{"compound": "BiYNa2Te4", "space_group": "P2/m", "method": "PBEsol", "GH [GPa]": 17.84, "E_VRH [GPa]": 44.85, "largest normal-mode wavenumber at the simulation cell's Brillouin-zone center [cm⁻¹]": 171.2, "Poisson's ratio from the Hill-averaged bulk and shear moduli": 0.257, "longitudinal wave velocity of the polycrystalline aggregate [km s⁻¹]": 3.109, "S-wave velocity of the polycrystalline material [km s⁻¹]": 1.778}
{"compound": "MoNb4", "space_group": "I4/m", "system": "(001) in-plane biaxial strain of +0.5%", "method": "PET-OMAD-S (machine-learned potential)", "remark": "without LO-TO splitting", "highest optical phonon frequency at Γ [cm⁻¹]": 210}